Calculated properties

Calculations on N on the O sublattice at the 180° domain boundary on (100) in polar orthorhombic Hf₀.₅Zr₀.₅O₂ (Pca2_1, No. 29) (with the tetragonal pattern kept and the polar layers in register, cations ordered in planes that alternate along c, charge -1, defect at (0.25, 0.25, 0.25) of the non-polar parent's cell, 4-fold O site, one defect per 51 Å² of wall, wall moving with oxygen staying in its cation tetrahedron) with r2SCAN on r2SCAN+rVV10 geometries (remark: not checked against measurements; depends on the cell's width) yield a barrier for the same area of wall without the defect of 0.292 eV.
Calculations on Sc on the Hf sublattice at the 180° domain boundary on (010) in polar orthorhombic Hf₀.₅Zr₀.₅O₂ (Pca2_1, No. 29) (with the tetragonal pattern reversed and the polar layers in register, which is locally Pbca, cations ordered in planes that alternate along c, charge -1, defect at (0, 0, 0) of the non-polar parent's cell, one defect per 53 Å² of wall, wall moving with oxygen crossing the cation plane) with LDA on r2SCAN+rVV10 geometries (remark: not checked against measurements) yield a barrier for the same area of wall without the defect of 0.766 eV.